sinoite (Si₂N₂O), -1% [100] uniaxial strain
functional: SCAN
CBM effective mass: 0.45 m_0